DFT results

Crystal; Space group; System; Functional; Remark; Result; measured
IrAsTe; Pca21; -2.25% uniaxial strain along [010]; GGA-PBEsol; -; "onset of strong absorption (10 per μm) 1.720 eV; reflectance at 589 nm 51.88 %; refractive index at 589 nm 5.792; extinction coefficient at 589 nm 1.421; refractive index at 193 nm 1.478; extinction coefficient at 193 nm 2.606"; -
TaRuCoGa; F-43m; -; DFT-LDA; -; "density of states within about 0.2 eV of the Fermi level 0.712 states/eV per atom; mean Fermi velocity 2.558 10⁵ m/s; spin polarisation near the Fermi level 21.63 %; largest spin moment on one atom 0.552 μB; magnetocrystalline anisotropy (positive for an easy axis) 0.000 meV/atom; magnetocrystalline anisotropy per volume (positive for an easy axis) 0.000 MJ/m³"; -
Ru2TiNiAl4; P4mm; -; r2SCAN meta-GGA; -; "density 6.331 g/cm³; mean distance to the nearest neighbour 2.552 Å; lattice constant a 2.976 Å; lattice constant c 12.34 Å; mean distance from the Ti site to its 14 nearest neighbours 2.923 Å"; -
Ru9Ni; P-6m2; -; r2SCAN meta-GGA; -; volume 13.3 Å³ per atom; -
wurtzite zinc(II) selenide; P63mc; -3% uniaxial strain along [11-20]; HSE06 hybrid DFT; -; electron effective mass 0.13 electron masses; unstrained ZnSe (F-43m): electron mass 0.16 m_e (zone-centre band edge, estimated for 0 K)
CrInF6; R-3; -; GGA-PBEsol; -; bulk modulus 29 GPa; -
TaNbO4; Pmn21; -; r2SCAN meta-GGA; -; longest distance from Ta to its first shell of neighbours 2.067 Å; -
MnNiCl6; P-31m; -; MS2; -; magnetic moment 0.63 μB per atom; -
MgLaYAl; P-43m; -; revTPSS; doubtful: it includes the strain energy of another functional's geometry; energy relative to the F-43m order 17.91 meV/atom; -
Ba2FePbO6; Fm-3m; at 3 GPa; HSE12s; not the ground state; largest spin moment on one atom 3.904 μB; -
CaSc2FeO6; R-3; -; r2SCAN meta-GGA; doubtful; "density of states within about 0.2 eV of the Fermi level 0.454 states/eV per atom; spin polarisation near the Fermi level 100 %"; -
SrAuSeF; P4/nmm; -; PET-MAD-S 1.6 (machine-learned potential); -; volume 20.2 Å³ per atom; -
WMoSSe3; Pm; +1.6% uniaxial strain along [010], other dimensions held; GFN1-xTB (tight binding); doubtful: it relaxed to a cell whose proportions differ from the given one's by over 8%; electron effective mass 0.94 electron masses; -
Sn3Ge7C2; Cm; -; TPSS; -; density of states within about 0.4 eV of the Fermi level 0.308 states/eV per atom; -
NbV5C2As2; Amm2; -; PET-OMat-S (machine-learned potential); -; bulk modulus 181 GPa; -
InAlS3; P63/mmc; -; GGA-PBEsol; -; formation energy -0.76 eV per atom; -
WGeO4; Pnna; -1% biaxial strain in the (001) plane; GGA-PBEsol; doubtful: the cell may not be fully relaxed; electron effective mass 2.25 electron masses; -
CdSnCl6; R-3; on the lattice of CdRhCl6; r2SCAN meta-GGA; -; "mean distance to the nearest neighbour 2.449 Å; mean distance from the Sn site to its 6 nearest neighbours 2.428 Å"; -
Mg4HgS5; R-3m; -; B3PW91; -; theoretical band gap 2.16 eV; -
Cr4IrCoSi2; P-4m2; -; r2SCAN meta-GGA; doubtful; "transverse speed of sound in a polycrystal 3.268 km/s; elastic Debye temperature 468.9 K"; -
Sr3PbO4; Pm-3m; -; HSE03; -; volume 17.3 Å³ per atom; -
tin(II) selenide (SnSe); Pm-3m; -; SCAN+rVV10; -; "density of states within about 0.2 eV of the Fermi level 0.481 states/eV per atom; mean Fermi velocity 6.833 10⁵ m/s"; -
NdNiAl2; Cmcm; -2% uniaxial strain along [001]; GGA-PBEsol; -; volume 18.2 Å³ per atom; -
C2HCl5; Pnma; +2.4% uniaxial strain along [001]; HSE06+D3(BJ); -; theoretical band gap 6.09 eV; -
La2Sn2O7; Fd-3m; -1.5% uniaxial strain along [110]; HSEsol; -; theoretical band gap 4.40 eV; unstrained La2Sn2O7 (cubic, Fd-3m): optical gap 3.93 eV (hydrothermal powder, 13 nm crystallites, from absorption edge, UV-vis diffuse reflectance)
RhPdAs; P4/nmm; -0.8% uniaxial strain along [100]; HSE06 hybrid DFT; -; volume 15.3 Å³ per atom; -
C5H8O3S2; P21/c; -; DD-r2SCANH; -; theoretical smallest direct gap 6.147 eV; -
antimony selenide bromide (SbSeBr); P3m1; -; HSE06+D3; -; "theoretical smallest direct gap 1.490 eV; median energy of the optical transitions 4.529 eV"; -
PtFeCo6; Cmmm; -; GGA-PBEsol; -; bulk modulus 233 GPa; -
Al5Sb3Se3; Pmm2; +2.4% uniaxial strain along [010]; HSE06 hybrid DFT; -; "lattice constant a 4.161 Å; lattice constant b 12.75 Å; lattice constant c 5.971 Å; density 3.862 g/cm³; mean distance to the nearest neighbour 2.476 Å; shortest distance from Se to its first shell of neighbours 2.331 Å"; -
Pt3CuAl2; P3m1; on the lattice of Ni3CuAl2; r2SCAN meta-GGA; -; bulk modulus 469 GPa; -
GaAlN2; Pca21; -; r2SCAN meta-GGA; -; theoretical smallest direct gap 3.553 eV; -